Computed values

compound & symmetry & case & functional & remark & formation energy relative to that of off-center B on W's site [eV] & relative formation energy of B (most stable site = 0) under extreme W-rich conditions, at which a native defect forms at no energy cost [eV] & relative formation energy of B (most stable site = 0) under extreme Si-rich conditions, at which a native defect forms at no energy cost [eV] & defect formation energy relative to the lowest-energy B site, with chemical potentials halfway between their extremes [eV] \\
\hline
WSi2 & I4/mmm & interstitial B next to a vacancy of W, in a hole beside the vacant site & RPBE & not checked against measurements & -0.36 & 6.91 & 0.00 & 3.27 \\